First-principles data

HSE run on ULaSr2O6 in #14 finished: calculated Eg (direct) = 3.90 eV